When PbB2ZrO6 (R-3) (at 12 GPa) is calculated with HSE06 hybrid DFT, the calculated smallest valence-to-conduction band gap at the same k-point is 5.318 eV.